Calculated properties

orthorhombic Nb4BC2 (#63) by r²SCAN → resistivity times mean free path along worst axis 26.5 ×10⁻¹⁶ Ω m²
TiGe (Pnma) by r²SCAN → resistivity times mean free path along worst axis 45.8 ×10⁻¹⁶ Ω m²
orthorhombic AgY2Se (#63) by r²SCAN → resistivity times mean free path along worst axis 50.3 ×10⁻¹⁶ Ω m²
tetragonal PtRh3Ca2As4 (#115) by r²SCAN → resistivity times mean free path along worst axis 55.6 ×10⁻¹⁶ Ω m², spin polarisation of current 17 %
tetragonal Sn4NbHf (#140) by r²SCAN → resistivity times mean free path along worst axis 27.1 ×10⁻¹⁶ Ω m²
monoclinic GaY4TeSe2 (#10) by r2SCAN+rVV10 → resistivity times mean free path along worst axis 28.5 ×10⁻¹⁶ Ω m²
orthorhombic RhFeV6 (#65) by r²SCAN → resistivity times mean free path along worst axis 11.5 ×10⁻¹⁶ Ω m², spin polarisation of current -11 %
hexagonal Sn2CoHf6 (#189) by r²SCAN → resistivity times mean free path along worst axis 57.2 ×10⁻¹⁶ Ω m²
NiPd12Au6 (R-3) by r²SCAN → resistivity times mean free path along worst axis 21.0 ×10⁻¹⁶ Ω m², spin polarisation of current 50 %
orthorhombic TaAl3LaSr3O12 (#65) by r²SCAN → resistivity times mean free path along worst axis 57.9 ×10⁻¹⁶ Ω m², spin polarisation of current -81 %
tetragonal Rh5NiMg2B2 (#127) by r²SCAN → resistivity times mean free path along worst axis 31.6 ×10⁻¹⁶ Ω m², spin polarisation of current 13 %
Zr2CrIr2CuAl2 (P-4m2) by r²SCAN → resistivity times mean free path along worst axis 48.2 ×10⁻¹⁶ Ω m², spin polarisation of current 100 %